formula  symmetry  functional  net magnetic moment μ [Bohr magnetons per atom]
MoN (molybdenum mononitride)  P6$_{3}$/mmc, No. 194  r2SCAN  0.00
Ca$_{5}$GeSi$_{2}$  I4/mcm, No. 140  r2SCAN  0.00
ZrSnTe  P4/nmm, No. 129  r2SCAN  0.00
Zr$_{5}$GaSn$_{3}$  P6$_{3}$/mcm, No. 193  r2SCAN  0.00
Hg2GeSiAs4  I-4  HSEsol  0.00
CuRuO$_{4}$  Cmmm, No. 65  r2SCAN  0.00
MgCr$_{2}$Se$_{4}$  Fd$\bar{3}$m, No. 227  r2SCAN+rVV10  0.86
Bi$_{2}$NiO$_{6}$  P$\bar{3}$1m, No. 162  r2SCAN+U  0.00